Calculated properties

| crystal | space group | case | lab value | theory | remark | result |
|---|---|---|---|---|---|---|
| Al5P2As3 | Cm | - | - | PBEsol | - | formation energy -0.49 eV/atom |
| Zr3Si5C8 | P3m1, no. 156 | -1% strain applied along the [0001] axis | - | RPBE | - | hole mass (harmonic mean over directions) 0.375 m_e |
| Cr2PCl | P-4m2, no. 115 | - | - | PBE | - | density 3.283 g/cm³; mean distance to the nearest neighbour 2.415 Å; lattice constant a 3.533 Å; lattice constant c 6.908 Å; mean distance from the Cr site to its 4 nearest neighbours 2.473 Å |
| MnFe2Ni9 | P-3m1, no. 164 | +1.5% strain applied along the [11-20] axis | - | PBEsol | - | lattice constant a 4.940 Å; lattice constant c 6.041 Å; density 8.945 g/cm³; mean distance to the nearest neighbour 2.460 Å; shortest distance from Ni to its first shell of neighbours 2.457 Å; longest distance from Ni to its first shell of neighbours 2.525 Å |
| ScTaVCo | P4mm, no. 99 | in the ScTaMnCo lattice | - | PBEsol | - | net magnetic moment 0.24 μB/atom |
| niobium phosphide | I41md, no. 109 | (100)-plane biaxial strain: +1.5% | unstrained NbP (I41md): density = 6.504 g/cm³ (X-ray); unstrained NbP (NbP type, room-temperature phase, I41md): a = 3.325, c = 11.38 Å | PBEsol | - | lattice constant c 11.45 Å; density 6.513 g/cm³; mean distance to the nearest neighbour 2.530 Å; shortest distance from Nb to its first shell of neighbours 2.526 Å; longest distance from Nb to its first shell of neighbours 2.540 Å; strain normal to the (100) plane -1.320 % |
| WMoN2 | C2/m | - | - | PET-MAD-S 1.6 (machine-learned potential) | - | bulk modulus 324 GPa |
| TiSnSe4 | P3m1, no. 156 | ordering with P3m1 symmetry, 50% of pairs unlike | - | rVV10 | - | energy relative to the P3m1 order with 0% unlike pairs 14.65 meV/atom |
| HfTiZr2S8 | C222, no. 21 | (100)-plane biaxial strain: +1.5% | - | PBE | doubtful: the gap is so narrow that the bands may be inverted | mean electron effective mass 0.23 m_e |
| Ge3Si3C2 | Pmm2, no. 25 | (001)-plane biaxial strain: +3.6% | - | PBEsol | - | longest distance from Ge to its first shell of neighbours 2.389 Å; strain normal to the (001) plane -3.376 % |
| MgZn4CuO6 | P3m1, no. 156 | - | - | r2SCAN | - | density of states within about 0.4 eV of the Fermi level 0.186 states/eV per atom; spin polarisation near the Fermi level -81.39 %; largest spin moment on one atom 0.623 μB |
| H2NiO2 | P-3m1 | - | optical gap = 3.7 eV (approximate, p-type, discharged electrode material, optical absorption) | HSE06 | - | computed band gap 4.64 eV |
| Sc3AlN4 | R-3m, no. 166 | -1% strain applied along the [11-20] axis | - | PBEsol | - | volume 10.4 Å³/atom |
| GeSiO4 | Cmmm | +2% uniaxial strain along [001], other dimensions held | - | PBEsol | - | energy relative to the unstrained cell 6.208 meV/atom; uniaxial stress, positive in tension 11.61 GPa |
| ThHg2 | P63/mmc | -3.6% biaxial strain in the (10-10) plane, other dimensions held | - | MACE-MPA-0 (machine-learned potential) | - | lowest optical phonon at the zone centre (negative if imaginary) 47.86 cm⁻¹ |
| MnFe3 | P4/mmm, no. 123 | - | - | PBEsol | - | net magnetic moment 1.78 μB/atom |
| Ta3Mg | Pm-3n, no. 223 | - | - | PET-OMAD-S (machine-learned potential) | without LO-TO splitting | highest zone-center phonon frequency 312 cm-1 |
| KAgGeF6 | F-43m, no. 216 | - | - | r2SCAN | - | formation energy -2.49 eV/atom |
| PbSi5N8 | R-3m, no. 166 | (0001)-plane biaxial strain: +4.5% | - | r2SCAN | - | lowest optical phonon at the zone centre (negative if imaginary) 117.2 cm⁻¹ |
| NbSi3C4 | P3m1, no. 156 | - | - | r2SCAN | - | density 4.118 g/cm³; mean distance to the nearest neighbour 1.917 Å; lattice constant a 3.147 Å; lattice constant c 10.59 Å; mean distance from the Nb site to its 4 nearest neighbours 2.074 Å |
| 15R-ZnS | R3m | - | ZnS (cubic, F-43m): band gap = 3.8 eV (single crystal) | PBEsol | - | computed smallest direct gap 2.114 eV |
| hexagonal close-packed rhenium | - | under 2.5 GPa | - | TPSS | - | density of states within about 0.2 eV of the Fermi level 0.835 states/eV per atom; mean Fermi velocity 5.516 10⁵ m/s |
| NiAg | R-3m, no. 166 | (11-20)-plane biaxial strain: +3% | - | PBEsol | doubtful: it includes the strain energy of another functional's geometry | energy relative to the unstrained cell 42.88 meV/atom |
| WMoS6 | P4mm, no. 99 | - | - | PBEsol | - | density of states within about 0.2 eV of the Fermi level 0.269 states/eV per atom |
| CuGe2SnO5 | P3m1 | - | - | LDA | - | net magnetic moment 0.03 μB/atom |
| cadmium oxide | P4/nmm, no. 129 | - | CdO (Fm-3m): optical gap = 2.5 eV | HSE06+SOC | - | computed band gap 0.00 eV |
| ferroelectric lithium tantalate | R3c, no. 161 | (11-20)-plane biaxial strain: +1.2% | - | PBEsol | - | hole mass (harmonic mean over directions) 1.918 m_e; energy relative to the unstrained cell 2.462 meV/atom; mean in-plane stress, positive in tension 3.453 GPa |
| La2ScAlO6 | R-3, no. 148 | - | - | PBE0 | - | computed band gap 6.93 eV |
| FeCo2S4 | Fd-3m | - | - | RPBE | - | Poisson's ratio (Hill average) 0.341; longitudinal speed of sound in a polycrystal 6.390 km/s; transverse speed of sound in a polycrystal 3.139 km/s; elastic Debye temperature 428.2 K |
| layered lithium niobite | - | ε_biax = +3% in the (0001) plane, all other strains zero | - | r2SCAN | - | hole mass (harmonic mean over directions) 0.605 m_e; energy relative to the unstrained cell 28.46 meV/atom; mean in-plane stress, positive in tension 15.43 GPa |
| PdCoGeSi | Pm, no. 6 | - | - | PBE | - | density of states within about 0.2 eV of the Fermi level 0.323 states/eV per atom |
| MgZnO2 | P3m1, no. 156 | +3% strain applied along the [11-20] axis | - | PBEsol | - | volume 11.9 Å³/atom |